Simulation summary

zircon-type hafnium orthosilicate, V$_\text{O}$–H$_\text{i}$ complex by DFT-r2SCAN => E(-1/-2) - E$_{VBM}$ 5.14 eV, E(-2/-3) - E$_{VBM}$ 5.64 eV
magnesium germanium nitride (space group Cm, No. 8), O$_\text{N}$, 2a site (0.44, 0, 0.8), in equilibrium with the host's decomposition products by r2SCAN with HSE06 band edges => E$_{form}$ at the VBM (q = +1) -0.78 eV, E$_{form}$ at the VBM (q = 0) 1.94 eV
MgO (space group Fm-3m), F on O's site next to a vacancy of Mg by PBE0 => association energy (> 0 is attractive) for F$_\text{O}^{+1}$ + V$_\text{Mg}^{+1}$ ⇌ (F$_\text{O}$-V$_\text{Mg}$)$^{+2}$ 0.36 eV, association energy (> 0 is attractive) for F$_\text{O}^{+1}$ + V$_\text{Mg}^{0}$ ⇌ (F$_\text{O}$-V$_\text{Mg}$)$^{+1}$ 0.68 eV, association energy (> 0 is attractive) for F$_\text{O}^{+1}$ + V$_\text{Mg}^{-1}$ ⇌ (F$_\text{O}$-V$_\text{Mg}$)$^{0}$ 1.15 eV, association energy (> 0 is attractive) for F$_\text{O}^{+1}$ + V$_\text{Mg}^{-2}$ ⇌ (F$_\text{O}$-V$_\text{Mg}$)$^{-1}$ 1.45 eV
CuLiO (space group I4/mmm, No. 139), Cu$_\text{Li}$ by r2SCAN with HSE06 band edges => unpaired-spin count for q = +1 1, unpaired-spin count for q = 0 0.00, unpaired-spin count for q = -1 1
double perovskite NiO$_{6}$ReSr$_{2}$, (101) facet, top layer half a layer of Ni, then O by DFT-r2SCAN => direction-averaged surface stress (tensile positive) -1.5 N/m
ordered CdSe$_{0.2}$S$_{0.8}$ (space group R3m, No. 160), F$_\text{S}$, Wyckoff position 3a at (0, 0, 0.25), chemical potentials most favourable to the defect by r2SCAN+rVV10 with HSE06 band edges (remark: further charges may be stable) => E$_{form}$ at the VBM (q = +1) -0.23 eV, E$_{form}$ at the VBM (q = -1) 3.08 eV
ordered HgTe$_{0.8}$S$_{0.2}$ (space group R3m, No. 160), (10$\bar{1}$1) facet, top layer Hg, then S and, on the other side, top layer Te, then Hg, Te, Hg and Te by r2SCAN+rVV10 => mean surface energy γ 0.30 J/m2, half the trace of the mean surface stress tensor (tensile positive) 0.1 N/m
HfO$_{8}$Se$_{2}$ (space group P$\bar{3}$m1, No. 164) by DFT-HSE06 => calculated monolayer energy gap 6.00 eV
PrRbTe$_{4}$ (space group P4/nbm, No. 125), (101) facet, top layer Te, then Te and RbPr, from the bulk band edges by DFT-HSE06 (remark: 4f levels left out) => electron affinity 3.2 eV
S$_{2}$SiY$_{3}$ (space group Immm, No. 71), (011) facet, top layer half a layer of Y, then S, Y and Si by DFT-r2SCAN => out-of-plane displacement of outer yttrium atoms (positive away from the slab centre) -0.32 Å
Mg4CdS5 (space group I-4m2), (100) surface, ending in Mg4CdS5 over Mg4CdS5 by DFT-r2SCAN => occupied surface-state energy relative to the VBM 0.28 eV, direction-averaged surface stress (tensile positive) 0.0 N/m
alpha-hafnium tungstate, (100) facet, top layer 2 O, then O and W, from the bulk band edges by DFT-r2SCAN => electron affinity 5.0 eV
Mg$_{2}$Pt (space group I4/mcm, No. 140), Mo at infinite dilution by DFT-r2SCAN (remark: it replaces Mg) => solution energy referenced to the solute chemical potential at saturation 2.22 eV, ΔV -3.8 Å³ per solute atom, impurity magnetic moment 2.1 Bohr magnetons
AlCoMn$_{2}$ (space group F$\bar{4}$3m, No. 216), (100) facet, top layer MnAl, then MnCo by DFT-r2SCAN => vacuum work function 4.0 eV
orthorhombic bismuth orthotantalate, (010) facet, top layer half a layer of Bi, then O by DFT-r2SCAN => surface formation energy 0.7 J/m2
As$_{2}$CaZn$_{2}$ (space group P$\bar{3}$m1, No. 164), V$_\text{As}$ by r2SCAN with HSE06 band edges => unpaired-spin count for q = +1 0.00, unpaired-spin count for q = 0 1, unpaired-spin count for q = -1 0.00